With GW (G₀W₀@r2SCAN), we obtain for BaSr2O3 (#63) a calculated bandgap of 4.18 eV. Calculations on NaLaIn2Cl6 (#146) with GGA-PBEsol yield a ΔE_f of -1.65 eV/atom. With N12, we obtain for LiNbO3-type magnesium metasilicate a m_h* (harmonic average over directions) of 1.845 m_e, a G_Hill of 154.9 GPa, an E_VRH of 382.9 GPa, a C11 of 495.9 GPa and a C12 of 163.4 GPa. Experimentally, MgSiO3 (bridgmanite, Pnma) has a shear modulus of 184.2 GPa. Experimentally, MgSiO3 (phase not stated) has a Young's modulus of 90 GPa (ceramic). With r²SCAN, we obtain for PtAg (#194) a mean density of states in a window of roughly ±0.2 eV centred on E_F of 0.386 states/eV per atom, a mean Fermi velocity ⟨v_F⟩ of 8.945 10⁵ m/s, a polarization-averaged intraband plasma energy of 7.073 eV, an unscreened plasma energy in the basal plane of 7.789 eV, an intraband plasma frequency ω_p (E ∥ c) of 5.362 eV and a ρ × λ (directional average) of 8.874 10⁻¹⁶ Ω m². Calculations on TaWS3Se (P3m1) with HSE06+D3(BJ) yield an atomic volume of 18.1 Å³/atom. With PBEsol+DMFT, we obtain for NbV2N (C2/m) a calculated bandgap of 0.00 eV. With HISS+SOC, we obtain for Hg3Zn2S5 (#160) a calculated bandgap of 1.39 eV. Calculations on ZrAgAl (#187) (-1.5% [0001] uniaxial strain) with LAK yield an atomic volume of 19.4 Å³/atom.